Compound  System  Functional  Remark  Result
atomic-N-covered Al/Cu-terminated η2-CuAl(001) surface (axes b < c < a)  simulation cell of 1.23 nm² in the surface plane  rev-vdW-DF2  not checked against measurements  mean formation energy per adsorbate (0.8 per nm², against N2(g)) -0.45 eV
atomic N adlayer on Al/Ru-terminated RuAl(110)  simulation cell of 1.01 nm² in the surface plane  r2SCAN+rVV10//rev-vdW-DF2  not checked against measurements; the surface itself rearranges; may be far too high, as forms that rebuild the surface were set aside; the slab's lower magnetic state isn't used  mean formation energy per adsorbate (14.8 per nm², against N2(g)) -0.17 eV; mean formation energy per adsorbate (15.8 per nm², against N2(g)) 0.73 eV
CH3O-covered Al/Cu-terminated θ-CuAl2(101) surface  simulation cell of 1.41 nm² in the surface plane  r2SCAN+rVV10//rev-vdW-DF2  not checked against measurements; lies above a mixture of thinner and denser layers in rev-vdW-DF2  mean formation energy per adsorbate (2.8 per nm², against CH4(g), H2O(g) and H2(g)) -0.19 eV
an adlayer of atomic O on Al-terminated Ni2Al3(10-11)  1.21 nm² cell  RPBE//rev-vdW-DF2  not checked against measurements; the surface itself rearranges; may be far too high, as forms that rebuild the surface were set aside  mean formation energy per adsorbate (13.2 per nm², against O2(g)) -3.93 eV; mean formation energy per adsorbate (15.7 per nm², against O2(g)) -3.75 eV
adlayer of CH on Al-terminated D023-ZrAl3(110)  simulation cell of 1.47 nm² in the surface plane  rev-vdW-DF2  not checked against measurements; the surface itself rearranges; at best metastable in rev-vdW-DF2  mean formation energy per adsorbate (12.2 per nm², against CH4(g) and H2(g)) 1.77 eV
CH3C adsorbed on Rh(100)  simulation cell of 1.16 nm² in the surface plane  r2SCAN+rVV10//rev-vdW-DF2  -  mean formation energy per adsorbate (0.9 per nm², against CH4(g) and H2(g)) 0.79 eV; mean formation energy per adsorbate (3.4 per nm², against CH4(g) and H2(g)) 0.82 eV; mean formation energy per adsorbate (5.2 per nm², against CH4(g) and H2(g)) 0.87 eV; mean formation energy per adsorbate (6.9 per nm², against CH4(g) and H2(g)) 0.93 eV; mean formation energy per adsorbate (7.7 per nm², against CH4(g) and H2(g)) 1.10 eV; mean formation energy per adsorbate (8.6 per nm², against CH4(g) and H2(g)) 1.26 eV